DFT results

Calculations on an N vacancy near the interface of Si2N2O on Si(001) (4.3 Å into the amorphous Si2N2O from interface 1, total charge +1, reaction: among the atoms of the N vacancy + H2, a step that breaks Si-Si and H-H and forms N-Si, Si-H, Si-H and Si-H) with hybrid DFT (HSE06) (remark: one path at one site in one model; a more direct path may be much lower; the H2 is bound to the site; not checked against measurements) yield a forward activation energy of 0.10 eV and a reverse activation energy of 1.07 eV.
With hybrid DFT (HSE06), we obtain for a regular Si-N bond near the interface of nitrided SiO2 on Si(001) (1.5 Å into the amorphous SiO2 from interface 1, total charge 0, reaction: Si-N + H2 → Si-H + H-N) (remark: one path at one site in one model; may include a change elsewhere in the stack; the reactants have a lower arrangement; not checked against measurements) a forward activation energy of 1.98 eV and an energy change of the reaction (products minus reactants) of 0.06 eV.
Calculations on a C dangling bond with three Si back bonds near the interface of SiO₂ on 4H-SiC{0001} polar faces (0.8 Å into the 4H-SiC from interface 2, the C face, (000-1), of 4H-SiC against SiO2, total charge 0, reaction: C-H + HF → C-F + H2) with DFT (r2SCAN) (remark: one path at one site in one model; not checked against measurements) yield a forward activation energy of 5.24 eV, a reverse activation energy of 3.02 eV and an energy change of the reaction (products minus reactants) of 2.21 eV.
With HISS, we obtain for an O vacancy near the interface of monoclinic HfO₂ with its (001) face on amorphous SiO₂ (0.7 Å into the monoclinic HfO2 from interface 1, total charge +2, reaction: H in the O vacancy + H on a nearby anion → the vacancy + H2) (remark: one path at one site in one model; not checked against measurements) a forward activation energy of 1.11 eV, a reverse activation energy of 0.41 eV and an energy change of the reaction (products minus reactants) of 0.70 eV.
With DFT (r2SCAN), we obtain for regular indium-oxygen bond near the interface of amorphous Al₂O₃ on amorphous InGaZnO₄ (3.3 Å into the amorphous InGaZnO4 from interface 2, total charge 0, reaction: In-O + H2O → In-OH + H-O) (remark: one path at one site in one model; may include a change elsewhere in the stack; not checked against measurements) a forward activation energy of 0.56 eV.
With LC-ωPBE, we obtain for an O vacancy near the interface of amorphous SiO2 on amorphous InGaZnO4 (5.9 Å into the amorphous SiO2 from interface 2, total charge 0, reaction: Si-Si + a free H atom → Si• + H-Si, or a bridge of H) (remark: one path at one site in one model; not checked against measurements) a forward activation energy of 0.09 eV.
With hybrid DFT (HSE06), we obtain for an As DB (backed by 2 Ga) near the Al₂O₃/GaAs(001) interface (As-terminated GaAs) (0.7 Å into the GaAs from interface 1, the upper As-terminated (001) face of GaAs against Al2O3, total charge 0, reaction: As-H → bare As + H in a nearby bond) (remark: one path at one site in one model; the bonds that change differ from those named; not checked against measurements) a forward activation energy of 1.66 eV, a reverse activation energy of 0.60 eV and an energy change of the reaction (products minus reactants) of 1.06 eV.
Calculations on a Si dangling bond (backed by three N) near the interface of Si3N4 on the polar faces of GaN (5.1 Å into the amorphous Si3N4 from interface 2, the N face, (000-1), of GaN against Si3N4, total charge 0, reaction: Si-H + HF → Si-F + H2) with r²SCAN+rVV10 (remark: one path at one site in one model; not checked against measurements) yield a forward activation energy of 1.69 eV, a reverse activation energy of 0.68 eV and an energy change of the reaction (products minus reactants) of 1.01 eV.
Calculations on a regular O atom near the interface of HfO2/SiO2 on Si(001) (2.2 Å into the amorphous SiO2 from interface 4, the lower (001) face of Si against SiO2, total charge +1, reaction: H in a bond of the channel → H on the interface's O) with DFT (r2SCAN) (remark: one path at one site in one model; not checked against measurements) yield a forward activation energy of 1.12 eV, a reverse activation energy of 1.11 eV and an energy change of the reaction (products minus reactants) of 0.01 eV.
With HISS, we obtain for threefold-coordinated Si atom bonded to two N and one O, close to the Si₄O₅N₂/Si(001) interface (4.1 Å into the amorphous Si4O5N2 from interface 1, total charge 0, reaction: Si• + HCl → Si-Cl + H) (remark: one path at one site in one model; the released atom ends up bonded, not free; not checked against measurements) a forward activation energy of 0.09 eV.
With hybrid DFT (HSE06), we obtain for regular network O atom close to the interface of amorphous Al₂O₃ on amorphous InGaZn₄O₇ (2.1 Å into the amorphous Al2O3 from interface 2, total charge +1, reaction: O-H → H on another O, sought towards the channel's middle) (remark: one path at one site in one model; not checked against measurements) a forward activation energy of 0.17 eV.
Calculations on oxygen vacancy near the a-Al₂O₃/a-In₃GaZn₂O₈ interface (5.1 Å into the amorphous Al2O3 from interface 2, total charge +1, reaction: H in the O vacancy → the vacancy + H on a nearby anion) with hybrid DFT (HSE06) (remark: one path at one site in one model; not checked against measurements) yield a forward activation energy of 2.20 eV, a reverse activation energy of 0.78 eV and an energy change of the reaction (products minus reactants) of 1.41 eV.